With PET-OMat-S (machine-learned potential), we obtain for Heusler Co₂MnSi ((001) biaxial strain, ε = -0.8%) an energy relative to the unstrained structure of 1.085 meV per atom and an average of the two in-plane principal stresses (tension taken as positive) of -1.864 GPa.
Calculations on In₂Ag₂MgSr in P3̄m1, No. 164 ((0001) biaxial strain, ε = +1%) with TM (remark: doubtful) yield an energy relative to the unstrained structure of 1.725 meV per atom.
With PET-OMat-S (machine-learned potential), we obtain for Ni₃Cu₃V₂ in Pmmm, No. 47 ([010] axis strained uniaxially by +3.6%) (remark: doubtful: it relaxed to a cell whose proportions differ from the given one's by over 8%) an energy relative to the unstrained structure of 2.796 meV per atom and a uniaxial stress σ (positive in tension) of 1.732 GPa.
With PET-OMAD-S (machine-learned potential), we obtain for orthorhombic InLaO₃ in Pnma, No. 62 (+2.4% biaxial strain parallel to (001), zero out-of-plane strain) an energy relative to the unstrained structure of 14.63 meV per atom and an average of the two in-plane principal stresses (tension taken as positive) of 6.497 GPa.
Calculations on ScAg2O4 in I41/a (+1.5% uniaxial strain along [001]) with r²SCAN yield an energy relative to the unstrained structure of 1.528 meV per atom and a uniaxial stress σ (positive in tension) of 2.858 GPa.
Calculations on La2SnBr2 in R-3m (+1% biaxial strain in the (0001) plane) with r²SCAN+D3(BJ) yield an energy relative to the unstrained structure of 1.473 meV per atom and an average of the two in-plane principal stresses (tension taken as positive) of 0.655 GPa.
Calculations on AlCuF₆ in P3̄, No. 147 ((0001) biaxial strain, ε = -1.6%) with MACE-MPA-0+D3(BJ) (machine-learned potential) yield an energy relative to the unstrained structure of 1.165 meV per atom and an average of the two in-plane principal stresses (tension taken as positive) of -1.053 GPa.
Calculations on B2 RuTi ([111] axis strained uniaxially by -0.75%) with MACE-MPA-0 (machine-learned potential) yield an energy relative to the unstrained structure of 0.577 meV per atom and a uniaxial stress σ (positive in tension) of -1.709 GPa.